Simulation summary

Formula & Space group & Functional & Mean atomic volume [Å³/atom] \\
\hline
MgCuF4 & #14 & HSE & 11.3 \\